* a 4-atom Pd cluster on bare monoclinic HfO2(-111), lowest flat-lying form: r²SCAN+rVV10 r$_{min}$(Pd-Pd) within the cluster 2.51 Å, d$_{min}$ to surface O 2.09 Å, net atomic charge summed over the cluster, Bader method -0.03 e, net Hirshfeld spin moment of the cluster 0.2 μB, adhesion energy relative to the free cluster frozen in its supported geometry (positive = bound) 4.88 eV